DFT results

| Formula | Symmetry | Theory | Result |
|---|---|---|---|
| CePaN$_2$ | R$\bar{3}$m | r²SCAN | interband ε2 (0.5 eV) 63; interband ε2 (0.75 eV) 29; interband ε2 (1 eV) 22; interband ε2 (1.25 eV) 17; interband ε2 (1.5 eV) 12; interband ε2 (2 eV) 6.4 |
| PdPt$_6$B$_3$ | P1 | r²SCAN | interband ε2 (3 eV) 15; interband ε2 (5 eV) 8.2 |
| Fr3MnH6 | Fm-3m | r²SCAN | interband ε2 (3 eV) 0.46; interband ε2 (5 eV) 3.7 |
| NbFeNiAl | F$\bar{4}$3m | r²SCAN | interband ε2 (3 eV) 28; interband ε2 (5 eV) 9.4 |
| Rh$_3$In$_2$Se$_2$ | R$\bar{3}$m | r²SCAN | interband ε2 (3 eV) 11; interband ε2 (5 eV) 7.4 |
| Ti4MoIr5 | P4/mmm | r²SCAN | interband ε2 (3 eV) 29; interband ε2 (5 eV) 14 |
| CaZnPb | P6$_3$/mmc | r²SCAN | interband ε2 (3 eV) 15; interband ε2 (5 eV) 5.7 |
| BaPd$_3$S$_4$ | Pm$\bar{3}$n | r²SCAN | interband ε2 (0.5 eV) 11; interband ε2 (0.75 eV) 19; interband ε2 (1 eV) 14; interband ε2 (1.25 eV) 14; interband ε2 (1.5 eV) 16; interband ε2 (2 eV) 12 |